DFT results

compound	system	functional	remark	coadsorption energy E<sub>coads</sub> of both reactant molecules (negative = bound) [eV]	net energy change from isolated reactants to isolated products [eV]	ΔE<sub>r</sub> for the most favorable site identified (isolated reactants → isolated products) [eV]	energy change on forming the adsorbed products from the separated reactants [eV]
α-quartz SiO<sub>2</sub>(10-10) with 7.6 vicinal silanols per nm²	etch step (*O)3Si(OH) + H2O(g) + H2O(g) → (*O)2Si(OH)2 + *OH + H2O(g) (H2O breaking the Si-O back bond, with a second H2O as the proton's relay), 1.31 nm² surface cell	RPBE//r²SCAN+rVV10	not checked against measurements	-0.48	2.58	0.32	2.19